formula	space group	system	theory	remark	result
rhombohedral SrIrNiZn(112̄0) surface	R3m	8.4 Å thick	DFT-r2SCAN	-	density of states within about 0.2 eV of the Fermi level 0.679 states/eV per atom
monoclinic MnFeS₃(010) surface	P2₁/m	6.5 Å thick	DFT-HSE06	doubtful	work function 5.6 eV
L12 TaCo₃	Pm3̄m	Na replacing Ta, 1 out of 8	optB88-vdW	doubtful: it includes the strain energy of another functional's geometry	substitution energy 4.8 eV
monoclinic KLaTi₂O₆	C2/m	S replacing O (4-fold site), 1 out of 18	SevenNet-0+D3(BJ) (machine-learned potential)	-	substitution energy 2.5 eV
tetragonal Ta₄IrCo	P4/mcc	-	PET-OMat-S (machine-learned potential)	-	formation energy -0.3 eV/atom
rhombohedral CaPdAgZn	R3m	-	DFT-r2SCAN	-	lattice constant a 4.430 Å; lattice constant c 14.64 Å
tetragonal Y₂Pt₄Al₃Ge	P4̄m2	neutral native Ge interstitial, 30-atom supercell, referenced to the pure elements	MS1	doubtful: it includes the strain energy of another functional's geometry	formation energy 2.4 eV
tetragonal VPd₇(100) surface	I4/mmm	7.7 Å thick	r2SCAN+rVV10	-	density of states within about 0.2 eV of the Fermi level 0.793 states/eV per atom
hexagonal Y₃Cu₂In₃(101̄0) surface	P6̄2m	12.9 Å thick	DFT-PBEsol	-	work function 3.4 eV
trigonal Ti₆Al₂N	P3̄m1	neutral Al-on-Ti antisite, 27-atom supercell	optB88-vdW	-	density of states within about 0.4 eV of the Fermi level 0.953 states/eV per atom
monoclinic TiMo₂Al₈	Cm	-	vdW-DF3-opt2	-	density of states within about 0.4 eV of the Fermi level 0.453 states/eV per atom
UAsS	P4/nmm	neutral H interstitial, 24-atom cell, from the pure elements	DFT (LDA)	-	formation energy 0.6 eV